Calculated properties

| formula | space group | theory | result |
|---|---|---|---|
| hexagonal CaGa$_{2}$As$_{2}$ | #194 | r²SCAN | volume per atom 22.9 Å3/atom |
| CuZn5Ga | C2/c | r²SCAN | R(450 nm) 78 %; R(550 nm) 75 %; R(633 nm) 74 %; R(650 nm) 73 % |
| WRh5Ga4 | P4/mmm | r²SCAN | V$_{zz}$(W) 8.32 ×10²¹ V/m²; W quadrupolar asymmetry parameter η$_{Q}$ 0.00 |
| orthorhombic Fe$_{6}$Ni$_{5}$Pd | #65 | r²SCAN | elastic stiffness C11 234 GPa; elastic stiffness C12 179 GPa; elastic stiffness C13 153 GPa; elastic stiffness C22 235 GPa; elastic stiffness C23 151 GPa; elastic stiffness C33 296 GPa |
| monoclinic Sr$_{2}$MgSn$_{2}$ | #12 | r²SCAN | mean Bader basin volume V$_{Bader}$ of Sr 22.6 Å^3; mean Bader basin volume V$_{Bader}$ of Mg 9.6 Å^3; mean Bader basin volume V$_{Bader}$ of Sn 52.3 Å^3 |
| hexagonal Hf$_{3}$IrAl$_{3}$Ge$_{2}$ | #189 | r²SCAN | interband contribution to ε$_{2}$ at 3 eV 20; interband contribution to ε$_{2}$ at 5 eV 13 |
| hexagonal Y$_{2}$NiAs$_{2}$ | #194 | r²SCAN | DOS at E$_{F}$ 0.24 per eV per atom |
| tetragonal BaSc$_{2}$P$_{2}$ | #139 | r²SCAN+rVV10 | interband contribution to ε$_{2}$ at 3 eV 6.1; interband contribution to ε$_{2}$ at 5 eV 10 |